compound	method	result
NV⁻ (diamond host, strain (−1, −1, +0.5)%)	VASP (PBE)	axial ZFS parameter 3162 MHz; dipolar hf parameter b (¹³C, C1) 26.6 MHz
negatively charged NV center in cubic SiC with Sn at one side site and two back sites and strain components of +2%, +2% and −1%	VASP (PBE)	axial ZFS parameter 1501 MHz; Fermi contact interaction for carbon-13 at C1 94.6 MHz; dipolar hf parameter b (¹³C, C1) 18.0 MHz